Computed values

[binary-encounter-Bethe (BEB) theory on Hartree-Fock orbitals with an ωB97M-V threshold] gaseous GeMe3(NSi2H6), name: (disilylamino)trimethylgermane (remark: not checked against measurements): Maxwellian electron-impact ionization rate coefficient at T_e = 2 eV = 4.5e-16 m³/s, Maxwellian electron-impact ionization rate coefficient at T_e = 3 eV = 3.9e-15 m³/s, Maxwellian electron-impact ionization rate coefficient at T_e = 5 eV = 2.7e-14 m³/s, Maxwellian electron-impact ionization rate coefficient at T_e = 10 eV = 1.5e-13 m³/s
[binary-encounter-Bethe (BEB) theory on Hartree-Fock orbitals with an ωB97M-V threshold] gaseous SeO2F2, name: difluorodioxoselenium (remark: not checked against measurements): Maxwellian electron-impact ionization rate coefficient at T_e = 2 eV = 1.7e-17 m³/s, Maxwellian electron-impact ionization rate coefficient at T_e = 3 eV = 2.7e-16 m³/s, Maxwellian electron-impact ionization rate coefficient at T_e = 5 eV = 3.1e-15 m³/s, Maxwellian electron-impact ionization rate coefficient at T_e = 10 eV = 2.6e-14 m³/s
[binary-encounter-Bethe (BEB) theory on Hartree-Fock orbitals with an ωB97M-V threshold] gaseous GeMe3(OMe), name: methoxytrimethylgermane (remark: not checked against measurements): Maxwellian electron-impact ionization rate coefficient at T_e = 2 eV = 2.9e-16 m³/s, Maxwellian electron-impact ionization rate coefficient at T_e = 3 eV = 2.5e-15 m³/s, Maxwellian electron-impact ionization rate coefficient at T_e = 5 eV = 1.8e-14 m³/s, Maxwellian electron-impact ionization rate coefficient at T_e = 10 eV = 1e-13 m³/s
[binary-encounter-Bethe (BEB) theory on Hartree-Fock orbitals with an ωB97M-V threshold] gaseous YCl3(CO), name: carbonyltrichloroyttrium (remark: not checked against measurements; Hartree-Fock's electronic state may differ from DFT's): Maxwellian electron-impact ionization rate coefficient at T_e = 2 eV = 2.4e-16 m³/s, Maxwellian electron-impact ionization rate coefficient at T_e = 3 eV = 2.5e-15 m³/s, Maxwellian electron-impact ionization rate coefficient at T_e = 5 eV = 1.9e-14 m³/s, Maxwellian electron-impact ionization rate coefficient at T_e = 10 eV = 1e-13 m³/s
[binary-encounter-Bethe (BEB) theory on Hartree-Fock orbitals with an ωB97M-V threshold] gaseous SnMe(OH)3, name: trihydroxo(methyl)tin (remark: not checked against measurements): Maxwellian electron-impact ionization rate coefficient at T_e = 2 eV = 1.1e-16 m³/s, Maxwellian electron-impact ionization rate coefficient at T_e = 3 eV = 1.2e-15 m³/s, Maxwellian electron-impact ionization rate coefficient at T_e = 5 eV = 1e-14 m³/s, Maxwellian electron-impact ionization rate coefficient at T_e = 10 eV = 6.3e-14 m³/s
[binary-encounter-Bethe (BEB) theory on Hartree-Fock orbitals with an ωB97M-V threshold] gaseous Ir(acac), name: (acetylacetonato)iridium (remark: not checked against measurements; Hartree-Fock's electronic state may differ from DFT's): Maxwellian electron-impact ionization rate coefficient at T_e = 2 eV = 1.5e-15 m³/s, Maxwellian electron-impact ionization rate coefficient at T_e = 3 eV = 7.9e-15 m³/s, Maxwellian electron-impact ionization rate coefficient at T_e = 5 eV = 3.7e-14 m³/s, Maxwellian electron-impact ionization rate coefficient at T_e = 10 eV = 1.6e-13 m³/s
[binary-encounter-Bethe (BEB) theory on Hartree-Fock orbitals with an ωB97M-V threshold] gaseous Co(O)H, name: hydridooxocobalt (remark: not checked against measurements; Hartree-Fock's electronic state may differ from DFT's): Maxwellian electron-impact ionization rate coefficient at T_e = 2 eV = 8.1e-17 m³/s, Maxwellian electron-impact ionization rate coefficient at T_e = 3 eV = 7.6e-16 m³/s, Maxwellian electron-impact ionization rate coefficient at T_e = 5 eV = 5.4e-15 m³/s, Maxwellian electron-impact ionization rate coefficient at T_e = 10 eV = 2.9e-14 m³/s
[binary-encounter-Bethe (BEB) theory on Hartree-Fock orbitals with an ωB97M-V threshold] gaseous Ag(PF3), name: (trifluorophosphine)silver (remark: not checked against measurements; Hartree-Fock's electronic state may differ from DFT's): Maxwellian electron-impact ionization rate coefficient at T_e = 2 eV = 9e-16 m³/s, Maxwellian electron-impact ionization rate coefficient at T_e = 3 eV = 3.9e-15 m³/s, Maxwellian electron-impact ionization rate coefficient at T_e = 5 eV = 1.6e-14 m³/s, Maxwellian electron-impact ionization rate coefficient at T_e = 10 eV = 6.8e-14 m³/s